compound	symmetry	case	method	remark	top zone-centre optical mode [1/cm]
molybdenum dinitride	P-6m2	(0001) in-plane biaxial strain of -3%, no out-of-plane cell relaxation	DFT (r2SCAN)	without LO-TO splitting	1171
Be2F3I	Cm	-	HSE06+D3	without LO-TO splitting	1030
NaYSSe	R3m	-	MACE-MPA-0 (machine-learned potential)	without LO-TO splitting	246
HfNi2Si2	I4/mmm	-	hybrid DFT (HSE06)	without LO-TO splitting	501
LiCuS	F-43m	-	DFT (PBEsol)	without LO-TO splitting	390
PtAu4	I4/m	ε_biax = -1.5% in the (100) plane	DFT (PBEsol)	without LO-TO splitting	148
Al3B2As5	R3m	(10-10) in-plane biaxial strain of +2.4%, no out-of-plane cell relaxation	DFT (r2SCAN)	without LO-TO splitting	631
Mg3Cd2HgTe6	P3m1	-	DFT (PBEsol)	without LO-TO splitting	270
Ti4N3	Cmmm	-	DFT (r2SCAN)	without LO-TO splitting	630
CdZn3S2Se2	P3m1	-	DFT (PBEsol)	without LO-TO splitting	331
Si7C	Amm2	[100]–[001] shear strain: +1.12%	DFT (r2SCAN)	without LO-TO splitting	628
AuBiS2	R-3m	ε_biax = +0.75% in the (0001) plane	DFT (r2SCAN)	without LO-TO splitting	390
Mg3RhCd2	P4/mmm	-	DFT (PBEsol)	without LO-TO splitting	337
PdAu2AgIn	P3m1	lattice fixed to that of CoAu2AgIn	DFT (PBEsol)	without LO-TO splitting	199
AgPt7Ge2	Cm	-	DFT (r2SCAN)	without LO-TO splitting	254
Ta2Al3Sn	Fmmm	-	DFT (PBEsol)	without LO-TO splitting	365